First-principles data

With CCSD(T)//ωB97X-D3(BJ), we obtain for dissociative electron attachment to gas-phase BFBr yielding Br⁻ and BF (remark: not checked against measurements) a thermochemical reaction threshold ΔE(0 K) of -1.34 eV.
Calculations on the gas-phase ion-pair formation e⁻ + Te(NH2)(NEtMe) → Te(NH2)⁻ + NEtMe⁺ (rearranged) + e⁻ with CCSD(T)//ωB97X-D3(BJ) (remark: not checked against measurements) yield a thermochemical reaction threshold ΔE(0 K) of 5.52 eV.
Calculations on the gas-phase ion-pair formation e⁻ + NbO(OMe)2 → Nb(OMe)2⁺ + O⁻ + e⁻ with CCSD(T)//ωB97X-D3(BJ) (remark: not checked against measurements; some of this molecule's thresholds have a large triples correction) yield a thermochemical reaction threshold ΔE(0 K) of 12.71 eV.
Calculations on the gas-phase ion-pair formation e⁻ + MeOCH2CH2OMe → CH3OCH2CH2⁺ (rearranged) + OCH3⁻ + e⁻ (parent molecule: 1,2-dimethoxyethane) with PBE0-D3(BJ)//ωB97X-D3(BJ) (remark: not checked against measurements) yield a thermochemical reaction threshold ΔE(0 K) of 8.00 eV.
Calculations on Be–Br bond cleavage on electron attachment to gas-phase BeBr giving Br⁻ and neutral Be with r²SCAN-D4//ωB97X-D3(BJ) (remark: not checked against measurements) yield a thermochemical reaction threshold ΔE(0 K) of 0.29 eV.
Calculations on the gas-phase dissociative ionization e⁻ + SiMe3(OtBu) → SiMe2(OtBu) + CH3⁺ + 2 e⁻ with B2GP-PLYP-D3(BJ)//ωB97X-D3(BJ) (remark: not checked against measurements) yield a thermochemical reaction threshold ΔE(0 K) of 13.63 eV.
With ωB97M-V//ωB97X-D3(BJ), we obtain for the gas-phase ion-pair formation e⁻ + SiH3(vinyl) → SiH2(vinyl)⁺ + H⁻ + e⁻ (remark: not checked against measurements) a thermochemical reaction threshold ΔE(0 K) of 10.12 eV.
With r²SCAN-D4//ωB97X-D3(BJ), we obtain for the gas-phase dissociative electron attachment e⁻ + SiMeF2 → SiF2⁻ + CH3 (remark: not checked against measurements) a thermochemical reaction threshold ΔE(0 K) of 1.44 eV.